First-principles data

KCoO2 (space group #122) | HSE06 | calculated band-gap energy 2.77 eV
Na8TiO6 (space group #82) | HSE06 | calculated band-gap energy 3.83 eV
Sc5Pt2Bi (space group #15) | r²SCAN | calculated band-gap energy 0.00 eV
Na2AgLuBr6 (space group #163), non-spin-polarized | r2SCAN+rVV10 | calculated band-gap energy 3.58 eV
Ga3VO7 (space group #5) | DD-r2SCANH with spin-orbit coupling | calculated band-gap energy 5.44 eV
MgCr(CO3)2 (space group P21/c) | r2SCAN+U+rVV10 | calculated band-gap energy 1.96 eV
Mg2NbN3 (space group #14) | HSE06 | calculated band-gap energy 2.22 eV
K3LiGe4 (space group Pnma), start: r²SCAN | GW (G0W0 from r2SCAN) | calculated band-gap energy 2.08 eV
Bi2O3 (space group #227) | G0W0 with spin-orbit coupling | calculated band-gap energy 3.87 eV [measured: Bi2O3 (phase not stated): band gap 2.8 eV (n-type)]
Li8AsCl5 (space group P-6m2) | HSE06 | calculated band-gap energy 2.59 eV
Lu2RuO5 (space group #12) | HSE06 | calculated band-gap energy 1.99 eV
BaAu2(AsO4)2 (space group #2) | HSE06 | calculated band-gap energy 2.53 eV
FeBeSi (space group #62) | HSE06 | calculated band-gap energy 1.58 eV
CoPt3 (space group Pm-3m) | r²SCAN | calculated band-gap energy 0.00 eV
Ga5AlAs6 (space group #185) | HSE06 | calculated band-gap energy 1.51 eV
Ca2SiO4 (space group P-42m) | DD-r2SCANH | calculated band-gap energy 7.21 eV
BaBe(CO3)2 (space group #5) | HSE06 | calculated band-gap energy 7.08 eV
ordered Hg0.5Cd0.5S (space group #122) | evGW0 | calculated band-gap energy 1.37 eV
MgSiF6 (space group #201) | HSE06 | calculated band-gap energy 10.29 eV
Co2GeTe5 (space group Pnnm) | r2SCAN+rVV10 | calculated band-gap energy 0.00 eV
InBi (space group Pnnm) | r2SCAN+rVV10 | calculated band-gap energy 0.00 eV
W2CrCu3 (space group #99) | r²SCAN | calculated band-gap energy 0.00 eV
CuF2 (space group #91) | r2SCAN+rVV10 | calculated band-gap energy 1.98 eV
LiSrAs (space group Pnma) | G0W0 with spin-orbit coupling | calculated band-gap energy 2.10 eV